Task: estimate the r2SCAN result for decohesion at a (001) layer of nitrogen atoms substituting for silicon in MoSi2 [I4/mmm, #139] (C11b structure, 2.44 N per nm² or 1 per 4 primitive cells of the plane, neutral cell, cut between atomic planes 1.33 Å apart, with Si outermost on both sides).
Answer: normal traction Tn at rigid opening δ = 0.25 Å 22.7 GPa, normal traction Tn at rigid opening δ = 0.45 Å 28.7 GPa, normal traction Tn at rigid opening δ = 0.57 Å 29.5 GPa, normal traction Tn at rigid opening δ = 0.65 Å 29.2 GPa, normal traction Tn at rigid opening δ = 0.9 Å 25.8 GPa and normal traction Tn at rigid opening δ = 1.4 Å 14.7 GPa